Computed values

We ran PET-OMat-S (machine-learned potential) on Ca3S2Se (space group P-3m1, No. 164) and found that its average volume per atom is 24.4 Å³ per atom.
When La3As2S (space group P-3m1, No. 164) is calculated with GGA-PBEsol, the formation enthalpy is -1.79 eV atom⁻¹.
When Sr3SiO5 (space group I4/mcm, No. 140) is calculated with HSE03, the computed band gap is 5.29 eV.
When AuCs2Cl (space group Fm-3m, No. 225) is calculated with r²SCAN, the average volume per atom is 37.7 Å³ per atom.
When Al5P2As2Sb (space group Imm2) is calculated with MS-PBEl (remark: doubtful: it includes the strain energy of another functional's geometry), the formation enthalpy is -0.50 eV atom⁻¹.
When AlB3PAs3 (space group Pm, No. 6) is calculated with HSE, the computed Eg^dir is 0.868 eV.
We ran r²SCAN on Ca2BaP2 (space group P-3m1, No. 164) and found that its lattice parameter a is 4.772 Å, its c-axis length is 7.852 Å, its D_calc is 2.997 g/cm³ and its avg. NN distance rNN is 2.982 Å.
When SiSbH (space group P3m1, No. 156) is calculated with HSE06+D3(BJ), the computed band gap is 2.01 eV.
We ran r²SCAN on CdNaCsO2 (space group C2/m, No. 12) and found that its formation enthalpy is -1.30 eV atom⁻¹.
When RhRuBa2Ge2 (space group P-4m2, No. 115) (+1% strain along [100], no Poisson relaxation) is calculated with HSE (remark: without LO-TO splitting), the highest Γ-point phonon frequency is 267 1/cm.
When Zr2SSe2Te (space group Cm, No. 8) is calculated with r²SCAN+D3(BJ)-ATM, the average volume per atom is 26.9 Å³ per atom.
We ran r²SCAN on Sc3Pd2Au (space group P4/mmm) and found that its computed band gap is 0.00 eV.
We ran r²SCAN on D022 Al3Nb (-2.4% (110) biaxial strain, out-of-plane dimension fixed) and found that its avg. NN distance rNN is 2.646 Å, its minimum first-shell coordination distance d_min of Al is 2.646 Å and its first-shell Al bond distance (max.) is 2.823 Å.
When NbRhCu4 (space group F-43m) is calculated with r²SCAN+rVV10, the mean density of states in a window of roughly ±0.2 eV centred on EF is 0.292 states/eV per atom.
When Zn4AgInLa6 (space group I4/mmm, No. 139) (-1.2% uniaxial strain parallel to [001]) is calculated with GGA-PBEsol, the mean density of states in a window of roughly ±0.4 eV centred on EF is 0.957 states/eV per atom, the energy relative to the unstrained structure is 0.351 meV atom⁻¹ and the σ (uniaxial, tension positive) is -0.363 GPa.
We ran GGA-PBEsol on Cu2GeSTe2 (space group Imm2, No. 44) (+1.5% uniaxial strain parallel to [001]) and found that its average volume per atom is 23.3 Å³ per atom.
When HfSrO3 (space group Imma, No. 74) is calculated with PET-OMat-S (machine-learned potential) (remark: without LO-TO splitting), the highest Γ-point phonon frequency is 796 1/cm.
When ordered Mg1.75Zn0.25Si (space group P-43m, No. 215) is calculated with SevenNet-0 (machine-learned potential), the frequency of the lowest Γ-point optical mode (negative values denote imaginary frequencies) is 89.08 1/cm.
We ran r²SCAN on AuCu3Zn4 (space group P4/mmm) (+1.5% shear strain between [100] and [001]) and found that its frequency of the lowest Γ-point optical mode (negative values denote imaginary frequencies) is 77.97 1/cm.
We ran WC on Mo2TaTiO6 (space group R3, No. 146) (constrained to the TiVMo2O6 lattice) and found that its mean density of states in a window of roughly ±0.2 eV centred on EF is 0.687 states/eV per atom.
When Pb2BaO3 (space group C2/c, No. 15) is calculated with HSE, the computed band gap is 2.59 eV.
We ran r²SCAN+SOC on Zn4AgIr2 (space group Cmmm, No. 65) and found that its mean density of states in a window of roughly ±0.2 eV centred on EF is 0.277 states/eV per atom.
When Ag4C2S5O (space group P1, No. 1) is calculated with r²SCAN+D4, the formation enthalpy is -0.12 eV atom⁻¹.
When MoHfGe (space group Pnma, No. 62) (+1.5% strain along [010], no Poisson relaxation) is calculated with r²SCAN, the mean density of states in a window of roughly ±0.4 eV centred on EF is 0.418 states/eV per atom, the energy relative to the unstrained structure is 2.871 meV atom⁻¹ and the σ (uniaxial, tension positive) is 3.560 GPa.